[r2SCAN] tetragonal AgCuBa in I-4m2, no. 119: main component V_zz of the EFG tensor at Cu = 4.72 ×10²¹ V/m², Cu quadrupolar asymmetry parameter η_Q = 0.31, Cu quadrupolar coupling constant C_Q (absolute value) = 25.1 MHz, maximum copper nuclear quadrupole resonance (NQR) frequency = 12.8 MHz, main component V_zz of the EFG tensor at Ag = 10.4 ×10²¹ V/m², Ag quadrupolar asymmetry parameter η_Q = 0.06